## monoclinic HfO2 (space group P21/c), Lu on Hf's site next to interstitial Cu, charge 0, atom: Cu with 4 O at 1.89 to 2.38 Å, 3 Hf at 2.60 to 2.83 Å and 1 Lu at 2.70 Å, part of the defect
DFT-r2SCAN results
Bader charge of Cu (ground state): 0.63 e

## am-Ga2O3, Ga atom (bonded to 4 O; 2.97 Å from the defect) at an O vacancy (charge 0; the missing O was bonded to 3 Ga; nearest metals Ga at 2.1 Å, Ga at 2.1 Å, Ga at 2.3 Å, Ga at 3.0 Å and Ga at 3.2 Å)
LAK on r²SCAN geometries results
remark: such values missed their lab check; a learned potential made the glass
quadrupole coupling C_Q of ⁷¹Ga: -9.5 MHz

## bare Cu(111), surface Cu atom (bonded to 6 Cu, and to 2 O of the adsorbate; 1.0 Å above the adsorbate-free surface's top heavy atom) beside the adsorbed product of the step O2 → O* + O* (O2 dissociates at its O-O bond), coverage 1.14 per nm²
r²SCAN ΔSCF on r²SCAN+rVV10 geometries results
remark: the product may have lower forms
core-level Cu 2p3/2 binding energy (from the Fermi level, calibrated to one measured line): 932.16 eV
core-level Cu 2p3/2 binding-energy shift (relative to the substrate's own line): -0.64 eV
initial-state part of the Cu 2p3/2 shift (relative to the substrate's own line): -0.33 eV
final-state (screening) part of the Cu 2p3/2 shift (relative to the substrate's own line): -0.31 eV

## diffusion of the pair of substitutional P and a vacancy on Si sites along the (211) twin boundary in C11b MoSi2
RPBE results
remark: not checked against measurements
segregation energy from the same defect in bulk MoSi2 (negative if bound): -0.76 eV

## hydroxylated (101) face of α-cristobalite SiO2 with 4.9 OH nm⁻² present as single silanols, band of the O-H stretch of weakly hydrogen-bonded OH bonded to Si (the higher in wavenumber of 2 such; one mode per cell) at the reacting site after the step O-SiMe3* + BCl3 → O-BCl2* + SiMe3Cl (earlier: SiMe3(NMe2) binds at O-H and loses NMe2 as HNMe2), 1.6 nm² cell
r²SCAN+rVV10 results
remark: the product may have lower forms
mean length of the stretching bonds: 0.961 Å
Cartesian force constant between the bond's two atoms (along the bond): 50.0 eV/Å²
hydrogen-bond length from H to Cl: 2.70 Å

## amorphous ternary oxide containing indium and gallium in a mole ratio of 3 to 1, O atom (bonded to 4 In; 3.97 Å from the defect) at interstitial H (charge -1; as H on metal; nearest metals In at 1.8 Å, In at 2.1 Å, In at 2.3 Å, In at 2.8 Å and In at 3.5 Å)
DFT-r2SCAN results
remark: not checked against measurements; a learned potential made the glass; usually not the lowest form at this charge; without the cell's charged background, about 0.2 eV higher per unit of positive charge; with the core hole its sign may differ
initial-state O 1s binding-energy shift (relative to its element's mean in the defect-free film): 0.51 eV
initial-state O 1s binding-energy shift (relative to the same atom without the defect): 0.05 eV

## Ta/N co-substituted tetragonal ZrO2 of space group P42/nmc, with Ta on 6.25% of cation sites and N on 3.12% of anion sites, stress-free, one quasi-random Zr30Ta2O62N2 cell
DFT (LDA) results
remark: the same calculation in r2SCAN+rVV10 missed its lab check
energy relative to the polar Pca21 phase: 17.6 meV per formula unit

## ZrSi2 (space group Cmcm), Sc on Zr's site, rich limits set by the pure elements or spontaneous vacancies, ignoring other compounds
PBEsol on r²SCAN geometries results
remark: not checked against measurements
solution energy (Zr-rich, Sc from bulk Sc): 0.16 eV
solution energy (Si-rich, Sc from bulk Sc): -2.12 eV

## 4H-silicon carbide, silicon-site potassium, 4H polytype, quasi-cubic (k) Si site, charge +1, 2 unpaired electrons, no free-carrier scattering, 1e20 defects/cm³, averaged over directions
HSE06 (partly with r²SCAN force constants) + T-matrix and Boltzmann transport results
remark: the same calculation in r2SCAN missed its lab check on dopants that give free carriers; leaves out scattering by the defect's spin or reorientation; from a small supercell, whose images affect the defect strongly
lattice thermal conductivity at 300 K (with only the defect's mass change): 413 W/(m K)

## Ru (space group P63/mmc), B-O pair (interstitial B and interstitial O), 96-site supercell
DFT-r2SCAN results
B-O distance (in the most stable configuration found): 4.14 Å

## Ti/1T-PtSe2 monolayer (single adatom), including any reaction with the surface
r²SCAN+rVV10 results
remark: this method missed its lab check; an atom lies within the surface; it reacts with the surface, and a lower structure may well be missing
binding energy against the free atom (positive if bound): 5.61 eV

## added Co atom in a-Zn2SiO4, charge +1, Fermi level at mid-gap, mean over cells' lowest sites
DD-PBE0 on r²SCAN geometries results
remark: not checked against measurements; a learned potential made the glass; charge or spin leaves the guest in some cells; an electronic state is unsure
solution energy (against a free Co atom): -3.80 eV

## amorphous ternary oxide containing indium and gallium in a mole ratio of 1 to 1, In atom (bonded to 5 O and 1 H; to 6 O without the defect; 2.26 Å from the defect) at an O vacancy holding one H (charge +1; as H on metal; the missing O was bonded to 3 In and 1 Ga; nearest metals Ga at 1.9 Å, In at 2.3 Å, In at 2.6 Å, In at 2.7 Å and Ga at 3.6 Å)
LAK on r²SCAN geometries results
remark: such values missed their lab check, which had only other elements; a learned potential made the glass
quadrupole coupling C_Q of ¹¹⁵In: 188 MHz

## wurtzite AlN (space group P63mc), Sb on N's site, charge +3, spin 3/2, about C3v symmetry, nucleus: Al with 4 N at 1.85 to 1.91 Å, 4.93 Å from the atom with the most spin, mean of 6 alike
DFT-HSE06 results
remark: the ground state is unsure; the isotropic part lacks core polarization
isotropic ²⁷Al hyperfine coupling a: 2.01 MHz
axial ²⁷Al hyperfine coupling b (A∥ = a + 2b): 0.69 MHz

## decomposition of SiH3Cl* to SiH3* + Cl* over Ni/Si-terminated NiSi(111) in the presence of coadsorbed PF3 (2.6 nm⁻²), 1.16 nm² cell
harmonic transition-state theory on optB88-vdW//rev-vdW-DF2 results
remark: the same calculation in rev-vdW-DF2 missed its lab check on clean surfaces' barriers; any barrier to entering the layer is left out
log10 of the reaction probability per collision from the gas (300 °C, if the layer doesn't block it): -5.4

## clean W(110) surface after addition of 14.2 H/nm², recoil ejection of WH from the surface, kick along the outward normal to the group WH as a whole with ligands that it shared with its neighbours, which has 10 W-W, 2 W-H and 2 H-W bonds to the surface and whose W lies 1.10 Å below the highest atom, 0.85 nm² cell at 0 K, one trajectory after a recoil of 11.74 eV, the departing fragment being the kicked atoms with any ligands that hung on them, less any that have broken away
r²SCAN molecular dynamics results
rise of the departing fragment (at 164.26 fs): 3.51 Å
rise of the departing fragment (at 211.7 fs): 4.01 Å
rise of the departing fragment (at 263.62 fs): 4.51 Å

## rhombohedral LaAlO3 (space group R-3c), Si on Al's site next to a vacancy of Al, charge -2, C1 symmetry, local vibrational mode: the only one
DFT-r2SCAN results
remark: its lab check passed, but had no case like this; may lie within the host's longitudinal optical band
isotope shift of the harmonic wavenumber (³⁰Si in place of ²⁸Si at the defect's Si): -3.2 cm-1

## 6-layer stack of BN in Ab Ca Bc Ca Ab Bc stacking, sites lettered from the bottom, anions in capitals
optB86b-vdW results
remark: not checked against measurements
valence band maximum relative to the vacuum above: -5.626 eV
conduction band minimum relative to the vacuum above: -1.552 eV

## gas-phase Ni(acac)2 + NH2 -> Ni(CH3C(O)CHC(CH2)O)(acac) + NH3, acac: acetylacetonate
transition-state theory with Eckart tunneling on r²SCAN-D4//ωB97X-D3(BJ) results
remark: not checked against measurements; a ground state's spin is unsure
log10 of the rate constant in cm³ molecule⁻¹ s⁻¹ (100 °C, high-pressure limit): -14.2
log10 of the rate constant in cm³ molecule⁻¹ s⁻¹ (200 °C, high-pressure limit): -14.2
log10 of the rate constant in cm³ molecule⁻¹ s⁻¹ (300 °C, high-pressure limit): -14.1
log10 of the rate constant in cm³ molecule⁻¹ s⁻¹ (400 °C, high-pressure limit): -14.0

## reaction Al(dmap)* → Al* + dmap* on Al-terminated Ni2Al3(10-11), dmap: 1-dimethylamino-2-propoxide
rev-vdW-DF2 results
remark: this method missed its lab check; DFT didn't follow the whole path
activation barrier from the adsorbed reactant: 0.73 eV

## reaction SiHCl3* → SiHCl2* + Cl* on Si-terminated Mo3Si(110) precovered with 3.7 PF3 per nm², 1.35 nm² cell
harmonic transition-state theory on r²SCAN+rVV10//rev-vdW-DF2 results
remark: the same calculation in rev-vdW-DF2 missed its lab check on clean surfaces' barriers; a lower path, on which other bonds change too, may exist; any barrier to entering the layer is left out
log10 of the reaction probability per collision from the gas (300 °C, if the layer doesn't block it): -5.8

## α-quartz GeO2 (space group P3121), Hf on Ge's site next to Si on Ge's site, charge 0, atom: Hf with 4 O at 1.94 Å, part of the defect
DFT-r2SCAN results
Bader charge of Hf (ground state): 2.59 e

## NH2/NH-terminated β-Si3N4(0001) (6.0 and 6.0 nm⁻², respectively), reaction N-AlMe(NH2)* + NH3 → N-Al(NH2)2* + CH4 (co-reactant's ligand exchange; following N-H* + AlMe3 → N-AlMe2* + CH4 and then N-AlMe2* + NH3 → N-AlMe(NH2)* + CH4; the grafted Al is bonded to one N and two NH2 of the surface), 1.50 nm² cell
RPBE//r²SCAN+rVV10 results
remark: r2SCAN+rVV10 missed its lab check on barriers
activation barrier (from the adsorbed state): 1.61 eV
transition-state energy (relative to the separated reactants): 1.47 eV
reverse barrier (largest rise from a minimum to a saddle): 2.67 eV

## the gas-phase protolysis Mo(OH)Cl4 + H2O → Mo(OH)2Cl3 + HCl
ωB97M-V//ωB97X-D3(BJ) results
remark: this method missed its lab check on transition metals' reaction enthalpies
reaction enthalpy at 298 K: -10.6 kJ/mol
Gibbs energy of reaction at 100 °C and 1 bar: -7.4 kJ/mol
Gibbs energy of reaction at 200 °C and 1 bar: -6.9 kJ/mol
Gibbs energy of reaction at 300 °C and 1 bar: -6.5 kJ/mol
Gibbs energy of reaction at 400 °C and 1 bar: -6.2 kJ/mol